Computed values

## orthorhombic CaZn2O3 (Immm), pressurized to 5 GPa
HSE06 hybrid DFT results
longest distance from O to its first shell of neighbours: 2.098 Å
change in volume: -3.492 %

## trigonal MgPb3Sn2S6 (P3m1)
DFT (PBEsol) results
volume: 23.7 Å³/atom